First-principles data

Compound & Space group & System & Method & Remark & Result \\
\hline
LiTaSe3 & R-3c & - & r²SCAN & doubtful & density of states within about 0.2 eV of the Fermi level 0.053 states/eV per atom \\
hexagonal K5LiSe3 & P-62m, hexagonal & at a pressure of 2 GPa & HSE06@PBE & - & theoretical smallest direct gap 2.314 eV \\
trigonal PbMgS2 & P3m1, trigonal & - & rev-vdW-DF2 & - & theoretical smallest direct gap 1.562 eV \\
hexagonal ScAu2 & P6/mmm, hexagonal & at a pressure of 3 GPa & r²SCAN & - & lattice constant a 4.613 Å; density 13.16 g/cm³; mean distance to the nearest neighbour 2.777 Å \\